DFT results

Formula	Symmetry	Method	Remark	Formation energy [eV per atom]	expt.
Sn2Ge5Si5	P1	PW91	-	0.1	-
ZnNiLa2Sb4	P-4m2	SevenNet-0 (machine-learned potential)	-	-0.7	-
Zr4CN3	Pm-3m	PBE	-	-1.8	-
Al4P2AsSb	Pmm2	SCAN	doubtful: it includes the strain energy of another functional's geometry	-0.5	-
β-CuBr	-	LDA	-	-0.4	CuBr (sphalerite, F-43m): formation enthalpy = -104.6 kJ/mol
Pb6CdSe2Te5	R3m	PW91	doubtful: it includes the strain energy of another functional's geometry	-0.3	-
Zr2HfSiN4	Pmm2	SevenNet-l3i5 (machine-learned potential)	-	-1.2	-
SbO2	Pna21	SCAN	doubtful: it includes the strain energy of another functional's geometry	-1.5	formation enthalpy = -214 kcal/mol for Sb2O4 (orthorhombic, 298 K)
Ni3IrSi4	Pm	PBEsol	-	-0.6	-
MoSnS2Se2	P3m1	rVV10	-	-0.4	-
Pb4SSeTe2	Pmm2	PET-OMAD-S (machine-learned potential)	-	-0.4	-
CuRbO	I4/mmm	r2SCAN	-	-1.1	-